Computed values

near-interface regular Ge-Ge bond in GeO2 on Ge(001) (1.1 Å into the Ge from interface 1, total charge 0, reaction: Ge-Ge + HCl → Ge-Cl + H-Ge) was studied in r2SCAN+rVV10 (remark: one path at one site in one model; may include a change elsewhere in the stack; an end point may not be fully relaxed; the path dips below its end; not checked against measurements), where its E_FS relative to neutral site + HCl(g) equals 1.50 eV.